* a-GaZnO (Ga:Zn = 1:5), Zn atom (neighbours O at 1.83, 1.88 and 1.90 Å; nearest metal Zn at 2.90 Å; 2.32 Å from the defect) at an O vacancy (charge +2; the missing O was bonded to 4 Zn; nearest metals Zn at 1.9 Å, Zn at 2.0 Å, Zn at 2.3 Å, Zn at 2.4 Å and Ga at 2.9 Å): LAK on r²SCAN geometries (remark: such values missed their lab check; a learned potential made the glass) ⁶⁷Zn NQCC (C_Q) 60.7 MHz, electric field gradient asymmetry parameter 0.30
* a-GaZnO (Ga:Zn = 2:1), Zn atom (bonded to 4 O; 3.26 Å from the defect) at an O vacancy holding one H (charge +1; as H on metal; the missing O was bonded to 2 Ga and 1 Zn; nearest metals Ga at 1.7 Å, Zn at 1.8 Å, Ga at 3.0 Å, Zn at 3.3 Å and Ga at 3.5 Å): LAK on r²SCAN geometries (remark: such values missed their lab check; a learned potential made the glass) ⁶⁷Zn NQCC (C_Q) 24.4 MHz
* a-GaZnO (Ga:Zn = 1:2), Zn atom (bonded to 4 O; to 5 O without the defect; 3.98 Å from the defect) at an O vacancy holding two H (charge 0; as two H on metals; the missing O was bonded to 1 Ga and 3 Zn; nearest metals Zn at 2.0 Å, Ga at 2.2 Å, Zn at 2.3 Å, Zn at 2.3 Å and Ga at 3.3 Å): HSE06 on r²SCAN geometries (remark: such values missed their lab check; a learned potential made the glass) ⁶⁷Zn NQCC (C_Q) 18.9 MHz
* a-InZnO (In:Zn = 1:5), Zn atom (bonded to 4 O; 1.90 Å from the defect) at an O vacancy holding one H (charge +1; as H on metal; the missing O was bonded to 4 Zn; nearest metals Zn at 1.9 Å, Zn at 2.0 Å, Zn at 2.1 Å, Zn at 3.1 Å and Zn at 3.1 Å): HSE06 on r²SCAN geometries (remark: such values missed their lab check; a learned potential made the glass) ⁶⁷Zn NQCC (C_Q) 17.8 MHz
* amorphous In-Ga-Zn oxide (In:Ga:Zn = 1:3:6), Zn atom (bonded to 5 O; 2.47 Å from the defect) at interstitial H (charge +1; as a hydroxyl; nearest metals Zn at 2.4 Å, Zn at 2.4 Å, Zn at 2.5 Å, In at 2.8 Å and Ga at 2.8 Å): LAK on r²SCAN geometries (remark: such values missed their lab check; a learned potential made the glass; includes a lasting rearrangement of the glass) ⁶⁷Zn NQCC (C_Q) 22.0 MHz
* amorphous In-Ga-Zn-O (In:Ga:Zn = 5:1:3), Zn atom (neighbours O at 1.94, 1.96 and 1.97 Å; H at 1.64 Å; nearest metal Zn at 2.89 Å; 1.64 Å from the defect) at an O vacancy holding one H (charge -1; as H on metal; the missing O was bonded to 2 In and 2 Zn; nearest metals In at 1.6 Å, In at 2.0 Å, Zn at 2.1 Å, Zn at 3.2 Å and Zn at 3.5 Å): LAK on r²SCAN geometries (remark: such values missed their lab check; a learned potential made the glass; metals trap two of the electrons, and in HSE06 such forms are almost never as stable as charge +1) ⁶⁷Zn NQCC (C_Q) 10.6 MHz, electric field gradient asymmetry parameter 0.22
* amorphous In-Zn oxide (In:Zn = 1:2), Zn atom (bonded to 4 O; 3.60 Å from the defect) at an O vacancy with two H 4.1 and 4.2 Å away (charge 0; as two H on metals; the missing O was bonded to 4 In; the metals nearest to the vacant site are In at 2.3 Å, In at 2.6 Å, In at 2.6 Å, In at 2.8 Å and Zn at 3.0 Å): LAK on r²SCAN geometries (remark: such values missed their lab check; a learned potential made the glass) ⁶⁷Zn NQCC (C_Q) 34.0 MHz
* amorphous In-Ga-Zn-O (In:Ga:Zn = 3:2:1), Zn atom (bonded to 4 O; 2.70 Å from the defect) at interstitial H (charge -1; as H on metal; nearest metals Ga at 1.6 Å, In at 2.3 Å, Zn at 2.7 Å, In at 2.8 Å and In at 3.3 Å): HSE06 on r²SCAN geometries (remark: such values missed their lab check; a learned potential made the glass; usually not the lowest form at this charge) ⁶⁷Zn NQCC (C_Q) 26.3 MHz
* amorphous In-Ga-Zn-O (In:Ga:Zn = 2:1:3), Zn atom (bonded to 4 O; 3.35 Å from the defect) at an O vacancy holding two H (charge +2; as one H on metal and a hydroxyl; the missing O was bonded to 4 In; nearest metals In at 2.2 Å, In at 2.2 Å, In at 2.5 Å, Zn at 3.0 Å and In at 3.1 Å): LAK on r²SCAN geometries (remark: such values missed their lab check; a learned potential made the glass; includes a lasting rearrangement of the glass) ⁶⁷Zn NQCC (C_Q) 20.8 MHz
* a-InZnO (In:Zn = 1:1), Zn atom (bonded to 4 O; to 5 O without the defect; 2.08 Å from the defect) at an O vacancy (charge +2; the missing O was bonded to 2 In and 2 Zn; nearest metals Zn at 2.1 Å, Zn at 2.2 Å, In at 2.3 Å, In at 2.8 Å and In at 3.3 Å): LAK on r²SCAN geometries (remark: such values missed their lab check; a learned potential made the glass) ⁶⁷Zn NQCC (C_Q) 10.9 MHz
* amorphous In-Ga-Zn-O (In:Ga:Zn = 1:4:1), Zn atom (bonded to 4 O at 1.90 to 2.05 Å), defect-free, melt-quenched sample 4: r²SCAN with semicore states (remark: such values missed their lab check; a learned potential made the glass) ⁶⁷Zn NQCC (C_Q) 19.3 MHz
* a-InZnO (In:Zn = 1:3), Zn atom (bonded to 4 O; 2.46 Å from the defect) at an O vacancy (charge 0; the missing O was bonded to 1 In and 3 Zn; nearest metals Zn at 1.5 Å, Zn at 1.5 Å, In at 2.1 Å, Zn at 2.5 Å and Zn at 3.0 Å): LAK on r²SCAN geometries (remark: such values missed their lab check; a learned potential made the glass; it may ionize in a larger cell; the sign means little, as η is near 1) ⁶⁷Zn NQCC (C_Q) -23.6 MHz
* amorphous In-Ga-Zn-O (In:Ga:Zn = 5:1:6), Zn atom (bonded to 4 O; 3.50 Å from the defect) at an O vacancy (charge +2; the missing O was bonded to 1 In and 2 Zn; nearest metals In at 2.2 Å, Zn at 2.7 Å, Zn at 2.8 Å, Zn at 2.8 Å and Zn at 3.0 Å): LAK on r²SCAN geometries (remark: such values missed their lab check; a learned potential made the glass; includes a lasting rearrangement of the glass) ⁶⁷Zn NQCC (C_Q) 34.3 MHz
* a-GaZnO (Ga:Zn = 1:1), Zn atom (bonded to 4 O at 1.91 to 2.08 Å) (the higher in coupling of 2 such), defect-free, melt-quenched sample 8: LAK on r²SCAN geometries (remark: such values missed their lab check; a learned potential made the glass) ⁶⁷Zn NQCC (C_Q) 25.1 MHz
* amorphous In-Ga-Zn-O (In:Ga:Zn = 2:3:1), Zn atom (bonded to 4 O at 1.90 to 2.15 Å), defect-free, melt-quenched sample 8: LAK on r²SCAN geometries (remark: such values missed their lab check; a learned potential made the glass) ⁶⁷Zn NQCC (C_Q) 32.1 MHz
* amorphous In-Ga-Zn-O (In:Ga:Zn = 4:1:1), Zn atom (bonded to 4 O; 3.98 Å from the defect) at an O vacancy with one H 2.9 Å away (charge -1; as H on metal; the missing O was bonded to 3 In and 1 Zn; the metals nearest to the vacant site are In at 1.9 Å, In at 2.1 Å, Zn at 2.2 Å, In at 2.2 Å and In at 3.6 Å): HSE06 on r²SCAN geometries (remark: such values missed their lab check; a learned potential made the glass; it may ionize in a larger cell; metals trap two of the electrons, and in HSE06 such forms are almost never as stable as charge +1) ⁶⁷Zn NQCC (C_Q) -16.2 MHz